Computed values

formula	symmetry	system	theory	remark	result
gas-phase dipolar dissociation e⁻ + Sb(OH) → Sb⁺ + OH⁻ + e⁻	-	-	PBE0-D3(BJ)//ωB97X-D3(BJ)	not checked against measurements; an atom's spin-orbit lowering may be too small	Eth (thermochemical, 0 K) 10.15 eV
bixbyite indium(III) oxide	-	migration of the iron interstitial, path: the lowest for long-range travel, charge +3	HSE06	the supercell may bias an open shell's anisotropy; not checked against measurements	lowest eigenvalue of the saddle-point elastic dipole tensor relative to the orientation-averaged ground state (positive for lattice expansion) -3.3 eV; middle eigenvalue of ΔP = P_saddle − ⟨P_ground state⟩, with ⟨ ⟩ the average over orientations (positive for lattice expansion) 9.2 eV; max. principal value of the migration dipole tensor, transition state minus orientational average of the ground state (> 0 for expansion) 12.9 eV
P adatom overlayer on Si-terminated MoSi2(112) (tetragonal phase)	-	periodic surface cell of 1.24 square nanometres	r2SCAN+rVV10//rev-vdW-DF2	not checked against measurements; the surface itself rearranges; at best metastable in rev-vdW-DF2; may be far too high, as forms that rebuild the surface were set aside	adlayer formation energy per adsorbate at 16.9/nm², with gaseous PH3 and H2 as reference states -0.10 eV
gaseous SiF3(NMe2)	-	name: (dimethylamino)trifluorosilane	ωB97X-D3(BJ)	-	centre-to-ligand Si–F distance 1.582 Å; silicon–nitrogen distance 1.673 Å; smallest angle subtended at silicon by two bonded fluorine atoms 105 degrees; maximum F-Si-F angle 110 degrees; smallest F–Si–N valence angle 110 degrees; largest F–Si–N bond angle 116 degrees
amorphous In-Ga-Zn oxide (In:Ga:Zn = 2:1:1)	-	O atom (bonded to 1 In and 3 Zn; 2.79 Å from the defect) at an O vacancy holding two H (charge +2; as one H on metal and a hydroxyl; the missing O was bonded to 1 In, 1 Ga and 1 Zn; nearest metals Ga at 1.8 Å, Zn at 2.1 Å, In at 2.1 Å, Ga at 3.0 Å and Zn at 3.6 Å)	HSE06 on r2SCAN geometries	such values missed their lab check; a learned potential made the glass; includes a lasting rearrangement of the glass	electric quadrupole coupling constant C_Q of the O-17 nucleus 2.47 MHz
aminated (001)-oriented monoclinic HfO2 with surface densities of 3.8 nm⁻² for bridging NH2 and 3.8 nm⁻² for bridging OH	-	C atom (in C2H3O2; bonded to 3 H and C) of reacted acetic acid (split into C2H3O2 (on Hf) and H (on N)), adsorbed at an areal density of 0.95/nm²	HSE06 ΔSCF on r2SCAN+rVV10 geometries	its lab check passed, but had no case like this; the surface is metastable, as it has a lower form; other products may be lower	C 1s XPS binding energy referred to the vacuum level of the surface before adsorption and calibrated to a single measured peak 289.74 eV
titanium cluster (n = 2) on a monolayer WSe2 support	-	putative global minimum, unreacted with the surface	HSE06+D3(BJ)//r2SCAN+rVV10	the same calculation in r2SCAN+rVV10 missed its lab check	cluster binding energy per atom vs. separated adatoms on the surface (positive = bound) 0.44 eV; E_(N−1) + E1 − EN (adsorbed clusters and isolated adatom) 0.88 eV; binding energy per atom relative to free atoms (positive = bound) 1.98 eV
silicon (Si)	No. 227	C solute atom at an Si lattice site, coherent TB on (111),, q = 0	r2SCAN (VASP)	-	defect relaxation volume away from the fault, in the bulk-like region -24.7 Å3
the gas-phase dissociation YMe2(OH) → YMe(OH) + CH3	-	-	CCSD(T)//ωB97X-D3(BJ)	not checked against measurements	0 K bond dissociation energy 2.77 eV
Ga dangling bond (backed by three N) with Si in place of the Ga near the interface of SiO2 on the polar faces of Al0.25Ga0.75N	-	in the Al0.25Ga0.75N layer, 0.6 Å from its metal-polar (0001) boundary with SiO2 (interface 1)	HISS	one site in one model; the defect moves or rebonds away from this site; the same calculation in HSE06 missed its lab check	(0/-2) charge transition level above the VBM of Al0.25Ga0.75N 4.57 eV
clean Mo(110) surface	-	surface Mo atom (bonded to 10 Mo, and to O of the adsorbate; 0.1 Å above the adsorbate-free surface's top heavy atom; one of 6 alike) beside reacted H2O2 (split into 2 × OH (on Mo)), adsorbed at an areal density of 0.89/nm²	RPBE ΔSCF on r2SCAN+rVV10 geometries	other products may be lower	Mo 3d5/2 binding energy (referenced to the Fermi level, calibrated to one measured line) 227.81 eV; Mo 3d5/2 relative binding energy (substrate line set to zero) -0.09 eV
gas-phase reaction ZrF4(OMe2) → ZrF4 + Me2O	-	-	a collision-limit estimate on CCSD(T)//PBE0-D3(BJ)	not checked against measurements	upper-bound log10 k(p→∞) at 200 °C, with k in s⁻¹ 7.6; upper-bound log10 k(p→∞) at 300 °C, with k in s⁻¹ 9.3; upper-bound log10 k(p→∞) at 400 °C, with k in s⁻¹ 10.4
H2SO4-assisted hydrolysis of the Si–N bond in the silicon nitride cluster model Si(NHSiH3)3-NH2 in aqueous solution	-	1 M pre-complexed etchant, +3 explicit H2O, associative route, alternative to the lowest route found	r2SCAN-D4/SMD//B3LYP-D4	this method missed its lab check; ωB97M-V's Si-N barriers are far below those from measured etch rates	Gibbs free energy barrier at 25 °C (largest rise from the reactants or any preceding minimum) 48.0 kJ mol⁻¹
glassy Si3N4	-	reaction Si-N + NH3 → Si-NH2 + H-N of one molecule with one Si-N bond, one representative bond, d(Si–N) = 1.74 Å, forming ∠Si–N–Si = 109° and 130°, attacked Si bound to 4 N, leaving N to 3 Si	PBE0-D3(BJ) on r2SCAN+rVV10 geometries	a learned potential made the glass; the attacked bond doesn't fully break; a higher saddle may lie on the way	calculated supercell bandgap at the Γ point in the transition state 4.92 eV
CH3C(CH3)NC(CH3)(O)O(a) → CH3C(CH3)NC(CH3)O(a) + O(a) on the Cu(111) facet	-	-	r2SCAN+rVV10//rev-vdW-DF2	not checked against measurements	ΔrE for separately adsorbed species -0.18 eV
gaseous Si3H8⁻	-	doublet, anion of: trisilane	ωB97X-D3(BJ)	the ion is at best metastable	Hirshfeld charge of the central Si atom -0.08 e; partial charge (Hirshfeld) per terminal H on the central Si -0.11 e; Hirshfeld charge on each silyl ligand -0.35 e; Hirshfeld spin population on the central Si atom 0.33; unpaired spin population on each terminal H of the central Si from Hirshfeld analysis 0.01; Hirshfeld spin population on each silyl ligand 0.33
breaking of the Si-O bond of Si(OH)F2-OH with H3PO4 as the aqueous etchant	-	plus 3 explicit H2O, etchant conc. 1 M, proceeding associatively	ωB97M-V/C-PCM//B3LYP-D4	this method missed its lab check	Gibbs free energy change from the separated reactants to the product complex at 25 °C 13.2 kJ mol⁻¹
Ru(0001) surface reaction step RuCl4(s) + BH2(s) → RuCl3(s) + BH2Cl(s), with (s) denoting an adsorbed surface species	-	-	optB88-vdW//rev-vdW-DF2	this method puts whole depositions too far uphill	ΔrE for separately adsorbed species 0.39 eV
NiSi2	Fm-3m	Si on Ni's site paired with interstitial Ni, lowest such form found	RPBE + dilute-defect thermodynamics	not checked against measurements; which defect holds an off-stoichiometry is unsure	E_f^eff (300 °C, stoichiometric) 3.02 eV; E_f^eff (300 °C, 0.2 at.% excess Ni) 3.33 eV; E_f^eff (300 °C, 0.2 at.% excess Si) 2.67 eV
monoclinic zirconium dioxide	No. 14	Fe_Zr, charge +2, spin 3, about C1 symmetry, nucleus: Fe with 6 O at 1.80 to 2.21 Å, part of the defect and with the most spin	HSE06	transition-metal guests' couplings missed their lab check; the orbital term is left out, and may be large	isotropic hyperfine constant a of iron-57 -8.62 MHz; axial component T of the ⁵⁷Fe hyperfine tensor (A∥ = a_iso + 2T) 2.24 MHz
amorphous In-Ga-Zn-O (In:Ga:Zn = 2:1:2)	-	In atom (bonded to 6 O; 2.64 Å from the defect) at interstitial H (charge -1; as a hydroxyl; nearest metals In at 2.6 Å, In at 2.6 Å, Zn at 2.7 Å, Zn at 2.8 Å and Zn at 3.0 Å)	r²SCAN	not checked against measurements; a learned potential made the glass; it may ionize in a larger cell; metals trap two of the electrons, and in HSE06 such forms are almost never as stable as charge +1; includes a lasting rearrangement of the glass; without the cell's charged background, about 0.2 eV higher per unit of positive charge; with the core hole its sign may differ	In 1s XPS binding energy shift (initial-state approximation) referenced to the mean of all In sites in the defect-free film -0.27 eV; initial-state ΔBE(In 1s) vs. the same atom without the defect 0.24 eV
one iron atom on a free-standing graphene sheet with a four-atom vacancy (a carbon atom and its three bonded neighbours removed)	-	as adsorbed	r2SCAN+rVV10	the spin state depends on the k-mesh	site-projected moment of Fe (Hirshfeld scheme) 2.48 Bohr magnetons; total magnetic moment 2 Bohr magnetons
an isolated pair of neutral Sn and Pb atoms	-	lowest electronic state found, relative to the separate atoms	scalar-relativistic r2SCAN	not checked against measurements	V(r = 0.9 Å) 560.9 eV; V(r = 1 Å) 356.7 eV; V(r = 1.1 Å) 227.3 eV
gas-phase bond fission of BrF2 yielding BrF + F	-	-	CCSD(T)//ωB97X-D3(BJ)	not checked against measurements	0 K bond dissociation energy 1.16 eV